Crystal & Symmetry & Case & Method & Remark & Result \\
\hline
Ga₃TeSeS & - & nanosheet, +3% biaxial strain in its plane & PET-OMat-S (machine-learned potential) & - & elastic strain energy 13.94 meV atom⁻¹; mean normal membrane stress (tension positive) 2.158 N/m \\
Li₆In₅Al & P3m1 & at 2.5 GPa & DFT (PBE) & - & volume strain εV -5.790 % \\
NbLi & Pm-3m & - & DFT (PBE) & - & heat of formation 0.65 eV/atom \\
InGaAlSb₃ & Cm & started as Cm (form 1) & RPBE & - & calculated direct gap Eg,dir 0.250 eV \\
ScTaO₄ & Pnc2 & -1.6% uniaxial strain along [001] & DFT (PBEsol) & - & volume 11.5 Å3/atom \\
Bi₂WO₆ & Cmce & - & DFT (PBEsol) & doubtful & directionally averaged hole effective mass (harmonic mean) 1.887 m_e \\
InSc₃N₄ & P4/mmm & - & optB88-vdW & - & calculated band gap 0.43 eV \\
WMoSTe₂Se & Pmn2₁ & +1.2% biaxial strain in the (010) plane & MACE-MPA-0+D3(BJ) (machine-learned potential) & - & volume 22.2 Å3/atom \\